formula; symmetry; functional; bulk modulus [GPa]
Mg6ZnIn5; P2/m; r2SCAN; 49
triclinic C22H42; No. 2; r²SCAN+rVV10; 11